Simulation summary

Calculations on cubic CoSi(111) on a tetragonal Hf$_2$Ge(112) substrate with r²SCAN+rVV10 yield a work of separation of 4.06 J/m², a shortest distance across of 2.21 Å and a contact potential of 1.36 eV.